crystal & space group & case & functional & remark & result \\
\hline
PbSi2CGe2 & Cm & on the lattice of SnSi2CGe2 & RPBE & doubtful & mean density of states in a window of roughly ±0.2 eV centred on EF 0.201 states/eV per atom \\
GaAlP2 & No. 115 & - & DFT-LDA & - & lowest zone-center optical phonon frequency (negative if imaginary) 118.6 cm⁻¹; orientationally averaged electronic relative permittivity εr,∞ 9.450 \\
WMoS4 & Cm & -1.2% biaxial strain in the (100) plane & r2SCAN+D3(BJ) & - & lattice parameter along the a axis 15.35 Å; b 3.133 Å; lattice constant c 10.86 Å; crystal density 6.428 g cm⁻³; average distance from each atom to its closest neighbor 2.392 Å; smallest first-neighbour distance of molybdenum 2.390 Å \\
NaMn5F12 & No. 65 & - & PBE+U & - & net spin moment 1.33 Bohr magnetons per atom \\